* H1 La1 S1 Te1 (space group No. 6): MS1 (remark: doubtful) mean electron mass 2.16 m_e